r2SCAN predicts that the (0001) surface plane of hexagonal Sr3GaN3 (space group P6_3/m) (top layer Sr3GaN3, then Sr3GaN3) has an outer atoms move out from slab middle (Sr) of -0.06 Å, an outer atoms move out from slab middle (Ga) of 0.08 Å and an outer atoms move out from slab middle (N) of -0.08 Å.
r2SCAN gives the (100) surface plane of tetragonal Y2MoO6 (space group P4_2/mnm) (top layer O, then 2 O) an outer atoms move out from slab middle (O) of 0.03 Å.
r2SCAN+U predicts that the (11-20) surface of rhombohedral BiFeO3 (space group R3c) (ending in O over O and O) has an outer atoms move out from slab middle (O) of -0.39 Å.
r2SCAN gives the (0001) surface plane of rhombohedral YZnPO (space group R-3m) (top layer Zn, then P) an outer atoms move out from slab middle (Zn) of -0.25 Å.
r2SCAN predicts that the (001) surface of tetragonal YNbO4 (space group I41/a) (ending in 2 O over YNb) has an outer atoms move out from slab middle (O) of -0.07 Å.
r2SCAN gives the (01-12) surface plane of rhombohedral CoAuS2 (space group R-3m) (top layer S, then CoAu) an outer atoms move out from slab middle (S) of -0.12 Å.
r2SCAN predicts that the (100) surface plane of triclinic cesium tetradecahydrononaborate (CsB9H14) (space group P-1) (top layer H (out of CsH), then half a plane of H, half a plane of H, Cs (out of CsH) and B) has an outer atoms move out from slab middle (H) of 0.07 Å.
r2SCAN predicts that the (103) surface of ThCr2Si2-type PrNi2As2 (space group I4/mmm) (ending in Ni over As) has an outer atoms move out from slab middle (Ni) of -0.43 Å.
r2SCAN+rVV10 predicts that the (101) surface of ZrP2S7 (space group Fddd) (ending in S over S) has an outer atoms move out from slab middle (S) of -0.22 Å.
r2SCAN+rVV10 gives the (001) surface of AuTe2Cl (space group Cmcm) (ending in Te over AuCl) an outer atoms move out from slab middle (Te) of -0.14 Å.
r2SCAN predicts that the (110) surface of MgH4C4O6 (space group C2/c) (ending in H over O) has an outer atoms move out from slab middle (H) of -0.33 Å.
r2SCAN+U predicts that the (010) surface plane of orthorhombic Co2(SeO3)F2 (space group Pnma) (top layer F, then Co) has an outer atoms move out from slab middle (F) of 0.16 Å.
r2SCAN gives the (010) surface plane of orthorhombic dicobalt nitride (Co2N) (space group Pnnm) (top layer half a plane of N, then Co) an outer atoms move out from slab middle (N) of -0.17 Å.
r2SCAN predicts that the (001) surface of SnSiO3 (space group P2/c) (ending in half a plane of O over O, O and Sn2O) has an outer atoms move out from slab middle (O) of 0.06 Å.
r2SCAN predicts that the (112) surface plane of tetragonal strontium molybdate (top layer O, then O) has an outer atoms move out from slab middle (O) of -0.05 Å.
r2SCAN predicts that the (100) surface plane of tetragonal Mg2NiRh5B2 (space group P4/mbm) (top layer Rh, then Mg) has an outer atoms move out from slab middle (Rh) of -0.13 Å.